Formula	Symmetry	System	Method	Remark	Cell volume per atom [Å³/atom]
Zr10SiAsSb6	P-31m	uniaxial strain ε = +1% along [0001]	SevenNet-0 (machine-learned potential)	-	21.5
HfTi2Nb3N6	C2/m	-	GGA-PBEsol	-	10.3
Li3La	Fm-3m	-	PET-OMat-S (machine-learned potential)	-	25.8
AgInSn2	P-6m2	-	SCAN	-	25.7
SnS2	I-42d	-	MACE-MPA-0 (machine-learned potential)	-	29.7
Pb3ZrTi2O9	Cmmm	-	SevenNet-0 (machine-learned potential)	-	13.4
LiBiTi2O6	R3	under biaxial strain of +1.5% in the (0001) plane	GGA-PBEsol	-	11.5
TaSi3C2Ge2	Cmm2	at 5 gigapascals	PET-OMat-S (machine-learned potential)	doubtful: it relaxed to a cell whose proportions differ from the given one's by over 8%	14.8